r²SCAN on r²SCAN+rVV10 geometries run on bare Si(100), with buckled dimers (p(2×2)), surface Si atom (bonded to H and 3 Si; 0.3 Å below the adsorbate-free surface's top heavy atom) beside reacted HF (split into F (on Si) and H (on Si)), coverage 0.85 per nm² (remark: other products may be lower) finished: ground-state Bader charge of Si = 0.66 e, atoms-in-molecules (AIM) charge on Si with the core vacancy present and its charge counted = -0.72 e
r²SCAN on r²SCAN+rVV10 geometries run on amorphous SiO₂ with 4.1 Si-CH₃ groups/nm², surface Si atom (bonded to 2 O and C, and to F of the adsorbate; 1.9 Å below the adsorbate-free surface's top heavy atom) beside reacted BF3 (split into CH3BF2 (with CH3 from the slab, with no bond to the surface) and F (on Si)), adsorbed at an areal density of 0.69/nm² (remark: one small patch, and a learned potential made the glass; other products may be lower) finished: ground-state Bader charge of Si = 3.13 e, atoms-in-molecules (AIM) charge on Si with the core vacancy present and its charge counted = 3.05 e
DFT (r2SCAN) run on β-Si3N4 in P63/m, As on N's site, charge 0, on the N site with 3 Si at 1.73 to 1.74 Å finished: average Bader charge of 2 Si atoms 2.2 Å from the defect center (lower-valued of 2 types at that distance) = 2.83 e, partial charge q from Bader analysis of one Si atom 2.2 Å away from the defect center, the higher in signed value of 2 types there = 2.89 e, average net Bader charge of 4 nitrogen atoms at a distance of 2.8 Å from the defect centre = -2.30 e, Bader atomic charge at a single Si site (distance to defect centre: 2.9 Å) = 3.07 e, average net Bader charge of 2 nitrogen atoms at a distance of 3.1 Å from the defect centre = -2.31 e, average net Bader charge of 3 nitrogen atoms at a distance of 3.4 Å from the defect centre = -2.32 e
r²SCAN on r²SCAN+rVV10 geometries run on clean (010)-oriented NiSi surface (Pnma convention, b shorter than a and c), surface Si atom (bonded to 4 Ni and Si, and to N of the adsorbate; level with the adsorbate-free surface's top heavy atom) beside intact adsorbed HNMe2, adsorbed at an areal density of 0.89/nm² (remark: the thin slab distorts; the surface is metastable, as it has a lower form) finished: ground-state Bader charge of Si = 0.74 e, atoms-in-molecules (AIM) charge on Si with the core vacancy present and its charge counted = -0.01 e